DFT results

## Li<sub>2</sub>BaSiTe<sub>4</sub> [I-42m, no. 121]
r2SCAN+SOC results
remark: doubtful: it includes the strain energy of another functional's geometry
E<sub>form</sub>: -1.05 eV/atom